| crystal | space group | system | method | mean Fermi velocity [10⁵ m/s] |
|---|---|---|---|---|
| ZrPdGa | No. 187 | fixed NbPdGa cell | HSE06 | 5.988 |